Simulation summary

CoPdNi2 in P3m1, (11-20) surface, 6.4 Å film / r²SCAN / surface energy: 1.9 J m⁻²
Mg2YCu2Ge2 in R-3m, point defect In_{Ge}, 1 of 8 replaced / r²SCAN / a: 4.251 Å / c lattice constant: 24.39 Å / doped-site bond distance d_avg, averaged over the 3 nearest neighbours: 2.558 Å / atomic volume change ΔΩ/Ω0: 2.054 %